When the orthorhombic Dy$_{3}$SiS$_{2}$(103) surface (#71) is calculated with RPBE, the ΔE_N (RPBE) is -0.33 eV.
When the triclinic Au$_{3}$Al(NO$_{2}$)$_{4}$(NO$_{3}$)$_{16}$(110) surface (#2) is calculated with r2SCAN+rVV10, the surface energy γ is 0.23 J m-2.
We ran DD-RSH-CAM with spin-orbit coupling on CuAu-I ordered InGaAs2 (P-4m2) and found that its computed DD-RSH-CAM E$_{g}$(min. direct) − E$_{g}$(fundamental) is 0.00 eV.
We ran r2SCAN on the monoclinic Hf$_{3}$Zr$_{2}$N$_{4}$(201) surface (#12) and found that its workfunction is 3.09 eV.
When orthorhombic Sc$_{5}$Sb$_{2}$ (#63) is calculated with r2SCAN+rVV10, the G is 45 GPa and the tensile modulus is 113 GPa.
When Cu3Au-type Mn$_{3}$Sb is calculated with r2SCAN, the largest atomic magnetic moment is 4.00 Bohr magnetons, the saturation magnetization is 0.57 T, the magnitude of the spin polarisation P at the Fermi energy is 49 % and the energy gain of the FM state over the most stable alternative spin configuration is -119 meV per magnetic atom.
We ran r2SCAN on monoclinic Ir$_{32}$In$_{15}$SiB$_{32}$ (#12) and found that its mean atomic volume is 12.5 A^3/atom.
When Ca4Ta6O19 (I23) (temperature: 300) is calculated with PET-OMAD, anharmonic (SCPH), on a structure that the potential relaxed and DFT didn't, the anharmonicity score at 300 K for classical nuclei from SCPH with an ML potential is 0.25.